Simulation summary

a layer of atomic F on the Ru(10-10) surface, 10.1 F atoms/nm²
functional: rev-vdW-DF2
remark: this method missed its lab check on pure metals
average F adsorption energy referenced to gaseous HF less half a H₂ molecule, negative if exothermic: -0.42 eV

a layer of atomic F on the Al-terminated γ-TiAl(110) surface, indices of the four-atom cell, 4.4 F atoms/nm²
functional: RPBE on rescaled rev-vdW-DF2 geometries
remark: the same calculation in rev-vdW-DF2 missed its lab check on pure metals
average F adsorption energy referenced to gaseous HF less half a H₂ molecule, negative if exothermic: -1.36 eV

layer of atomic F on the N-terminated ε-TaN(10-11) surface, 9.5 F/nm²
functional: r²SCAN+rVV10 on rescaled rev-vdW-DF2 geometries
remark: the same calculation in rev-vdW-DF2 missed its lab check on pure metals
average F adsorption energy referenced to gaseous HF less half a H₂ molecule, negative if exothermic: -2.07 eV